formula	symmetry	system	functional	remark	result
cubic Zr$_{6}$MoSn	No. 200	-	optB88-vdW	-	ΔH$_{f}$ -0.11 eV/atom
orthorhombic ZrSbSe	No. 71	-	r2SCAN meta-GGA	without LO-TO splitting	maximum zone-center phonon frequency (no LO-TO splitting) 243 cm^-1
SrZrCo2	P4/mmm	-	PBEsol+SOC	-	theoretical electronic band gap 0.00 eV
orthorhombic Ti$_{3}$InB$_{4}$	No. 47	-	MACE-MPA-0 (machine-learned potential)	-	polycrystalline shear modulus in the Voigt-Reuss-Hill approximation 136.2 GPa; Young's modulus (Voigt–Reuss–Hill average) 328.6 GPa; ν$_{H}$ 0.206; longitudinal sound speed in the polycrystalline material 8.036 km/s; shear sound speed (polycrystalline) 4.889 km/s; Debye temperature derived from elastic moduli 723.3 K
AgCaSbO4	I-4	-	r2SCAN meta-GGA	-	harmonic average of the effective mass of holes over crystal directions 5.532 m_0
K3NaCl4	Cmmm	-	GW (G0W0 from HSE06)	-	theoretical direct gap E$_{g}$,dir 8.438 eV
rhombohedral Cu$_{5}$Ge	No. 155	biaxially strained by +2.4% in the (0001) plane	r2SCAN meta-GGA	-	electronic density of states near the Fermi level (within about 0.2 eV) 0.302 states/eV per atom; E(ε) − E(0) 10.74 meV per atom; average in-plane normal stress (+ tensile, − compressive) 5.553 GPa
delta-AuSn	P63/mmc	-	HSE06 hybrid DFT	-	frequency of the lowest Γ-point optical mode (negative values denote imaginary frequencies) 50.16 cm^-1